DFT results

gas-phase dissociative ionization e⁻ + Ta(O)Me3 → Ta(O)Me2⁺ + CH3 + 2 e⁻
functional: PBE0-D3(BJ)//ωB97X-D3(BJ)
remark: not checked against measurements
thermochemical threshold energy at 0 K: 10.69 eV

Li2AuIn (F-43m, #216), r2SCAN-relaxed structure
functional: r2SCAN + SOC
product ρλ of resistivity and mean free path (constant mean free path): 10.0 ×10⁻¹⁶ Ω m²

a 4-layer stack of WSe2 in AbA BaB AcA CaC stacking, sites lettered from the bottom, anions in capitals
functional: optB86b-vdW
remark: not checked against measurements
mean electrostatic potential at layer 2's atoms minus layer 1's (from the bottom): 8.2 mV
mean electrostatic potential at layer 3's atoms minus layer 2's (from the bottom): -49.1 mV
mean electrostatic potential at layer 4's atoms minus layer 3's (from the bottom): -9.7 mV

freestanding monolayer h-BN with In substituted at the N site
functional: hybrid DFT (HSE06)
remark: such sites, shapes and spins missed their lab check
net spin moment (charge +1): 1 μB
distance from the In atom to its nearest neighbour, B (charge +1): 2.60 Å
Bader charge of the In atom (charge +1): 0.59 e
net spin moment (charge 0): 0.0 μB
distance from the In atom to its nearest neighbour, B (charge 0): 2.49 Å
Bader charge of the In atom (charge 0): 0.38 e